{"compound": "amorphous HfO₂ with a surface F density of 6.7 nm⁻²", "system": "reaction F* + Hf(NEtMe)4 → NEtMe* + HfF(NEtMe)3 (Hf(NEtMe)4 = tetrakis(ethylmethylamido)hafnium), 1.19 nm² cell, gas at 10 Pa", "method": "transition-state theory on r2SCAN+rVV10", "remark": "this method missed its lab check on sticking probabilities; a higher saddle may lie on the way; crowded by its periodic images; one patch of a glass that a learned potential made; the product can fall back, so it assumes a further step that takes 1 s; the slab has a lower form", "log10(net TOF / s⁻¹) at 150 °C, without competing reactions": -3.9, "log10(net TOF / s⁻¹) at 250 °C, without competing reactions": -0.5, "log10(net TOF / s⁻¹) at 350 °C, without competing reactions": 3.1, "log10(net TOF / s⁻¹) at 450 °C, without competing reactions": 3.9}